DFT results

Ga-substituted ZnSe (F-43m, 3.12% Ga occupancy on the Zn site, 6.9×10²⁰ cm⁻³), periodic array of neutral dopants, at the undoped r2SCAN lattice, no spin-orbit coupling; LAK on r2SCAN geometries (remark: not checked against measurements; its carriers are neither clearly free nor bound); computed ε̄_s(maj) − EV of the in-gap Ga s level, majority spin 2.27 eV; computed majority-spin Ga s gap-level bottom above the VBM 2.00 eV; computed top of the spin-majority Ga s states within the gap relative to the valence band maximum 2.34 eV; filling fraction of the majority-spin Ga s state in the bandgap 97 %; Ga projection of the majority-spin Ga s-like in-gap band 36 %